{"formula": "H-Ge(110) surface with each top Ge atom singly terminated", "case": "etch step (*Ge)(*GeH)2Ge• + BCl3(g) → (*Ge)(*GeH)2GeCl + BCl2(g) (the dangling bond taking Cl from BCl3), 1.36 nm² surface cell", "xc": "HSE06-D3(BJ)//r²SCAN+rVV10", "remark": "its k-points omit Γ, so the gap may be too wide", "lowest unoccupied level of the slab (after the step, with any gaseous product gone, relative to vacuum) [eV]": -2.91}